Calculations on pyrite-type ZnSe2 (space group Pa-3) with derived from G₀W₀@HSE06 yield a G0W0 correction to the HSE06 band gap of 0.27 eV.

Calculations on Al3AgAs2Se2 (space group P-4m2, no. 115) with derived from G₀W₀@HSE06 yield a G0W0 correction to the HSE06 band gap of 0.55 eV.

Calculations on Ga4GeO7 (space group Pmn21, no. 31) with derived from G₀W₀@HSE06 yield a G0W0 correction to the HSE06 band gap of 1.51 eV.

Calculations on LiLa4CuO8 (space group Cmmm) with derived from G₀W₀@HSE06 yield a G0W0 correction to the HSE06 band gap of 0.80 eV.

With derived from G₀W₀@HSE06, we obtain for SnGa4Sb2Se (space group I-42m, no. 121) a G0W0 correction to the HSE06 band gap of 0.11 eV.

Calculations on ZnMg2S3 (space group Cc, no. 9) with derived from G₀W₀@HSE06 yield a G0W0 correction to the HSE06 band gap of 0.94 eV.

With derived from G₀W₀@HSE06, we obtain for Nb3GaO9 (space group C2/c, no. 15) a G0W0 correction to the HSE06 band gap of 1.19 eV.

With derived from G₀W₀@HSE06, we obtain for MgCN2 (space group I-42d) a G0W0 correction to the HSE06 band gap of 1.76 eV.

Calculations on Ga2Cd2Se5 (space group P21, no. 4) with derived from G₀W₀@HSE06 yield a G0W0 correction to the HSE06 band gap of 0.49 eV.

Calculations on Cs2AgAlF6 (space group Fm-3m) with derived from G₀W₀@HSE06 yield a G0W0 correction to the HSE06 band gap of 2.35 eV.

Calculations on Al2SbAs (space group P-4m2, no. 115) with derived from G₀W₀@HSE06 yield a G0W0 correction to the HSE06 band gap of 0.39 eV.

Calculations on monoclinic digallium triselenide with derived from G₀W₀@HSE06 yield a G0W0 correction to the HSE06 band gap of 0.54 eV.